Computed values

Task: estimate the r2SCAN+rVV10 result for a Cl atom (bonded to B, and to Al of the surface; Cl-B 2.08 Å, Cl-surface Al 2.25 Å) of intact adsorbed BCl3 on F-terminated amorphous Al₂O₃ (7.2 F nm⁻²) (at a coverage of 0.90/nm²) (remark: one small patch, and a learned potential made the glass; the surface is metastable, as it has a lower form; partly dissociated, with a bond stretched by over 18%; at best metastable, as a reacted form is lower; a bond of the surface opens).
Answer: z coordinate relative to the highest non-hydrogen atom of the slab without adsorbate 0.6 Å